DFT results

r2SCAN+rVV10 gives V- and N-doped o-ZrO<sub>2</sub> (Pca2₁), V on 3.12% of cation sites and N on 1.56% of anion sites (0 GPa, Zr<sub>31</sub>VO<sub>63</sub>N quasirandom supercell, single configuration) a mean V charge state from Bader partitioning, positive for electron loss of 2.19 e, a mean Zr charge state from Bader partitioning, positive for electron loss of 2.69 e, a mean O charge state from Bader partitioning, positive for electron loss of -1.34 e and a mean N charge state from Bader partitioning, positive for electron loss of -1.18 e.